Calculated properties

Calculations on a substrate-free GeO$_2$ film (tetragonal rutile, P42/mnm) with (101) orientation and 6 layers of cations (p(2×1), both faces with 1 O replaced by 2 F apiece, per 46 Å² cell) with r²SCAN+rVV10 (remark: not checked against measurements) yield an effective coordination number (ECN) in cation layer 1 from the surface, top and bottom averaged of 4.5, an effective coordination number (ECN) in cation layer 2 from the surface, top and bottom averaged of 6.0 and an effective coordination number (ECN) in cation layer 3 from the surface, top and bottom averaged of 6.0.